| Formula | Symmetry | Case | Functional | Remark | Result |
|---|---|---|---|---|---|
| PtPS (001) | No. 198 | film 8.7 angstroms in thickness | TM | doubtful: it includes the strain energy of another functional's geometry | surface energy 0.6 J/m² |
| Ba4NiO6 | No. 167 | neutral barium-site vacancy (6-fold site), supercell size: 44 atoms | r²SCAN | - | net spin moment of the cell 1.931 μB; largest spin moment on one atom 0.205 μB |
| Co2AgCu | I4/mmm | - | r²SCAN | - | lattice constant a 3.575 Å; lattice constant c 8.017 Å |
| Ga4AlAs4Sb (11-20) | No. 160 | film 8.1 angstroms in thickness | HSE | - | theoretical smallest direct gap 1.869 eV |